With PET-OMat-S (machine-learned potential), we obtain for the (110) tetragonal TiNi2AuZn2 surface [P4mm, tetragonal] (film thickness 4.2 Å) a surface formation energy of 1.33 J/m². As measured, VC (Fm-3m) has a mean surface energy of 1.35 J/m². With PET-OMat-S (machine-learned potential), we obtain for the (001) rock-salt VC surface (film thickness 14.4 Å) a surface formation energy of 1.00 J/m². Calculations on the (0001) α-Ga2O3 surface (film thickness 6.7 Å) with DFT-LDA (remark: doubtful: it includes the strain energy of another functional's geometry) yield a surface formation energy of 1.51 J/m². With DFT (PBEsol), we obtain for the (10-10) rhombohedral Cd3In surface [R-3m, rhombohedral] (film thickness 4.8 Å) a surface formation energy of 0.70 J/m². Calculations on the (010) orthorhombic ScCoSi surface [Pnma, orthorhombic] (film thickness 5.9 Å) with MACE-MPA-0 (machine-learned potential) yield a surface formation energy of 1.97 J/m². Calculations on the (010) orthorhombic Y2Re2AlSb surface [Amm2, orthorhombic] (film thickness 8.4 Å) with DFT (PBE) (remark: doubtful: it includes the strain energy of another functional's geometry) yield a surface formation energy of 1.60 J/m². Calculations on the (110) surface of HfZrC2 [P4/mmm] (11.6 Å film) with PET-OMAD-S (machine-learned potential) yield a surface formation energy of 1.85 J/m². With DFT-LDA, we obtain for the (100) surface of FeAsS [P21/c] (5.2 Å film) (remark: doubtful) a surface formation energy of 1.42 J/m². With DFT (PBE), we obtain for the (11-20) rhombohedral TiTaCN surface [R3m, rhombohedral] (film thickness 4.6 Å) (remark: doubtful: it includes the strain energy of another functional's geometry) a surface formation energy of 3.20 J/m². Calculations on the (010) MnP-type PtGe surface [Pnma, orthorhombic] (film thickness 3.7 Å) with PET-OMat-S (machine-learned potential) yield a surface formation energy of 0.61 J/m². In experiments on Ag (Fm-3m), the mean surface energy is 1.14 J/m² (crystal-vapor). Calculations on the (0001) surface of 4H-Ag [P63/mmc] (16.9 Å film) with DFT (PBEsol) (remark: doubtful: it includes the strain energy of another functional's geometry) yield a surface formation energy of 0.97 J/m². Calculations on the (11-20) trigonal NiCuAl3 surface [P-3m1, trigonal] (film thickness 4.1 Å) with DFT-LDA (remark: doubtful: it includes the strain energy of another functional's geometry) yield a surface formation energy of 1.67 J/m². Calculations on the (10-10) surface of AuCuSn2 [P-3m1] (7.3 Å film) with DFT (PBEsol) yield a surface formation energy of 0.86 J/m². Calculations on the (11-20) hexagonal TiNbInC surface [P-6m2, hexagonal] (film thickness 4.7 Å) with PET-OMat-S (machine-learned potential) yield a surface formation energy of 2.07 J/m². In the lab, Co (Fm-3m) shows a mean surface energy of 2.282 J/m² (high temperature, near melting point). Calculations on the (001) surface of Co [Fm-3m] (15.6 Å film) with DFT (PBEsol) yield a surface formation energy of 2.92 J/m². In experiments on TiO2 (brookite, Pbca), the mean surface energy is 1 J/m² (calorimetry). Calculations on the (010) brookite TiO2 surface [Pbca, orthorhombic] (film thickness 4.6 Å) with PBE+U (remark: doubtful: it includes the strain energy of another functional's geometry) yield a surface formation energy of 1.05 J/m². Calculations on the (10-10) surface of CsInI2 [P-3m1] (9.0 Å film) with DFT (PBEsol) (remark: doubtful: it includes the strain energy of another functional's geometry) yield a surface formation energy of 0.08 J/m². Calculations on the (010) monoclinic GeSiO4 surface [P2_1/c, monoclinic] (film thickness 6.5 Å) with PBE+D3(BJ) (remark: doubtful: it includes the strain energy of another functional's geometry) yield a surface formation energy of 1.29 J/m². Calculations on the (110) rock-salt SrO surface (film thickness 5.4 Å) with r2SCAN meta-GGA (remark: doubtful: it includes the strain energy of another functional's geometry) yield a surface formation energy of 1.48 J/m². With r2SCAN meta-GGA, we obtain for the (10-10) hexagonal TiSe surface [P6_3/mmc, hexagonal] (film thickness 11.6 Å) (remark: doubtful: it includes the strain energy of another functional's geometry) a surface formation energy of 0.89 J/m². With SevenNet-l3i5 (machine-learned potential), we obtain for the (100) surface of Ta2Mo2CN [I-4m2] (4.3 Å film) a surface formation energy of 1.74 J/m². Calculations on the (11-20) trigonal MgZnO2 surface [P3m1, trigonal] (film thickness 8.2 Å) with DFT (PBEsol) yield a surface formation energy of 1.25 J/m². Calculations on the (11-20) trigonal MnPdTe2 surface [P-3m1, trigonal] (film thickness 8.3 Å) with MACE-MPA-0 (machine-learned potential) yield a surface formation energy of 0.29 J/m². Calculations on the (0001) corundum-type In2O3 surface [R-3c, rhombohedral] (film thickness 7.4 Å) with SevenNet-l3i5 (machine-learned potential) yield a surface formation energy of 0.93 J/m². Calculations on the (100) orthorhombic RuPt surface [Pmn2_1, orthorhombic] (film thickness 5.4 Å) with DFT (PBEsol) yield a surface formation energy of 2.86 J/m². Calculations on the (111) antifluorite Mg2Ge surface (film thickness 11.0 Å) with DFT (PBEsol) yield a surface formation energy of 0.65 J/m². With DFT (PBE), we obtain for the (110) surface of B2 RhAl [Pm-3m] (17.0 Å film) a surface formation energy of 1.76 J/m². With EAM (force field), we obtain for the (110) surface of TiMo [C2/m] (9.8 Å film) a surface formation energy of 2.02 J/m². Calculations on the (10-10) trigonal TaMoN2 surface [P-3m1, trigonal] (film thickness 5.0 Å) with DFT (PBEsol) (remark: doubtful: it includes the strain energy of another functional's geometry) yield a surface formation energy of 2.16 J/m². Calculations on the (110) tetragonal Ru2CoPtAl4 surface [P4/mmm, tetragonal] (film thickness 10.5 Å) with WC (remark: doubtful: it includes the strain energy of another functional's geometry) yield a surface formation energy of 2.16 J/m². With PET-OMat-S (machine-learned potential), we obtain for the (001) orthorhombic Ca2InN surface [Cmcm, orthorhombic] (film thickness 7.5 Å) a surface formation energy of 0.53 J/m². Calculations on the (10-10) alpha-Li3N surface (film thickness 12.5 Å) with PBE+D3 (remark: doubtful: it includes the strain energy of another functional's geometry) yield a surface formation energy of 0.82 J/m².